Calculated properties

compound; case; theory; remark; result
hydrogenated amorphous silicon carbonitride (SiCN:H) with 39% H (modelled as Si36N22C28H54); reaction Si-H + NH3 → Si-NH2 + H2 of one molecule with one Si-H bond, at one 1.49 Å bond picked for a low transition state, with the attacked Si bonded to 1 H, 1 N and 2 C, and the leaving H to 1 Si; PBE0-D3(BJ) on r2SCAN+rVV10 geometries; "the glass is a bond-switching model; the highest of 2 saddles"; theoretical zone-center band gap of the transition-state supercell 5.33 eV
P2O5-SiO2 glass with an atomic ratio Si:P of 8:1 (model composition Si32P4O74); reaction P=O + H2O → P(OH)-OH of one molecule with one P=O bond, at one typical double bond, 1.45 Å long, between O bonded to 1 P in all and the attacked P, whose O ligands lie at 1.45, 1.55, 1.55 and 1.59 Å; PBE0-D3(BJ) on r2SCAN+rVV10 geometries; the glass is a bond-switching model; "theoretical band gap at Γ of the host cell before the molecule is added 7.79 eV; theoretical Γ-point band gap of the supercell in the pre-reaction complex 7.53 eV; theoretical zone-center band gap of the transition-state supercell 7.45 eV; theoretical cell bandgap at the Γ point after the reaction 7.69 eV"
amorphous SiN:H containing 20 at.% hydrogen (modeled as Si44N62H26); reaction Si-N + NH3 → Si-NH2 + H-N of one molecule with one Si-N bond, one representative bond, d(Si–N) = 1.75 Å, forming ∠Si–N–Si = 116° and 125°, attacked Si bound to 4 N, leaving N to 3 Si; PBE0-D3(BJ) on r2SCAN+rVV10 geometries; the glass is a bond-switching model; "theoretical band gap at Γ of the host cell before the molecule is added 6.19 eV; theoretical Γ-point band gap of the supercell in the pre-reaction complex 6.20 eV"
Zr2Al2O7 (amorphous); reaction Al-O + HF → Al-F + H-O of one molecule with one Al-O bond, scission of one typical 1.78 Å bond, first shell of attacked Al: 5 O, of departing O: 2 Al + 1 Zr, O-centered angles involving this bond 95° and 136°; PBE0-D3(BJ) on r2SCAN+rVV10 geometries; a learned potential made the glass; theoretical band gap at Γ of the host cell before the molecule is added 6.10 eV
organosilicate glass (SiCOH) with two methyl groups to three Si (modelled as Si27C18O45H54); reaction Si-O + H2 → Si-H + H-O of one molecule with one Si-O bond, at one 1.63 Å bond picked for a low product, with the attacked Si bonded to 3 O and 1 C, and the leaving O to 2 Si at an angle of 140° to the bond; r2SCAN+rVV10; the glass is a bond-switching model; "theoretical band gap at Γ of the host cell before the molecule is added 6.12 eV; theoretical Γ-point band gap of the supercell in the pre-reaction complex 6.18 eV; theoretical zone-center band gap of the transition-state supercell 5.22 eV; theoretical cell bandgap at the Γ point after the reaction 6.18 eV"
non-crystalline SiC hydrogenated to 42 at.% H (cell formula Si40C44H60); reaction Si-Si + H2O → Si-OH + H-Si of one molecule with one Si-Si bond, for a typical Si–Si bond of 2.41 Å, with 3 C and 1 Si neighbors on the attacked atom and 3 C and 1 Si on the leaving atom, whose other bonds make angles of 100°, 104° and 118° with this bond; PBE0-D3(BJ) on r2SCAN+rVV10 geometries; the glass is a bond-switching model; "theoretical band gap at Γ of the host cell before the molecule is added 4.57 eV; theoretical Γ-point band gap of the supercell in the pre-reaction complex 4.55 eV; theoretical cell bandgap at the Γ point after the reaction 4.65 eV"
Si28B24N54C8H10 model of amorphous SiBCN with 8 at.% hydrogen; reaction B-N + H2 → B-H + H-N of one molecule with one B-N bond, at one 1.44 Å bond picked for a low product, with the attacked B bonded to 2 N and 1 C, and the leaving N to 1 H and 2 B at angles of 104° and 114° to the bond; PBE0-D3(BJ) on r2SCAN+rVV10 geometries; "the glass is a bond-switching model; this glass's gap and easiest reactions may be those of defects"; "theoretical band gap at Γ of the host cell before the molecule is added 4.09 eV; theoretical Γ-point band gap of the supercell in the pre-reaction complex 4.09 eV; theoretical cell bandgap at the Γ point after the reaction 4.24 eV"
Ta2O5 (amorphous); reaction Ta-O + H2O → Ta-OH + H-O of one molecule with one Ta-O bond, one representative bond, d(Ta–O) = 2.05 Å, forming ∠Ta–O–Ta = 108° and 124°, attacked Ta bound to 6 O, leaving O to 3 Ta; PBE0-D3(BJ) on r2SCAN+rVV10 geometries; "a learned potential made the glass; the attacked bond doesn't fully break"; theoretical cell bandgap at the Γ point after the reaction 5.54 eV
amorphous SiO2 with one OH group to six Si (modelled as Si36O75H6); reaction Si-OH + HF → Si-F + H2O of one molecule with one Si-OH bond, at one 1.6 Å bond picked for a low product, with the attacked Si bonded to 4 O, and the leaving O to 1 H and 1 Si at an angle of 118° to the bond; PBE0-D3(BJ) on r2SCAN+rVV10 geometries; "the glass is a bond-switching model; the highest of 2 saddles"; theoretical zone-center band gap of the transition-state supercell 8.09 eV
Si2N2O (amorphous); reaction Si-O + HBr → Si-Br + H-O of one molecule with one Si-O bond, at one Si–O–Si bridge of 120° chosen for a low-energy transition state and product, scissile bond 1.63 Å, 3 O and 1 N around the attacked Si, 2 Si around the leaving O; r2SCAN+rVV10; "a learned potential made the glass; the attacked bond doesn't fully break"; "theoretical zone-center band gap of the transition-state supercell 3.92 eV; theoretical cell bandgap at the Γ point after the reaction 4.20 eV"